First-principles data

crystal; symmetry; method; result
triclinic Sr2B2O5 (strontium pyroborate); P-1, triclinic; r2SCAN shifted to the HSE06 gap; "direct-transition absorption onset at α = 1 × 10⁴ cm⁻¹ 6.32 eV; computed absorption onset relative to the band gap 0.54 eV; direct-transition absorption onset at α = 10 × 10⁴ cm⁻¹ 7.54 eV; optical absorption coefficient for vertical transitions at a wavelength of 589 nm 0.00 per μm; photovoltaic efficiency limit of a 0.5 μm film from direct optical transitions 0.0 %"
cubic AgBa2IrZn6; Fm-3m, cubic; r2SCAN meta-GGA; "imaginary part of the interband dielectric function at 3 eV 15; imaginary part of the interband dielectric function at 5 eV 5.3"
monoclinic B3Cd5FO9; Cm, monoclinic; r2SCAN meta-GGA; "B/G ratio 3.64; vl 5.12 km s⁻¹; transverse speed of sound 2.30 km s⁻¹; Debye velocity 2.59 km s⁻¹; T_Debye 337 K; minimum lattice contribution to the thermal conductivity 1.0 W m⁻¹ K⁻¹"
VRhAs; P-62m; r2SCAN meta-GGA; density of states at the Fermi level 0.15 per eV per atom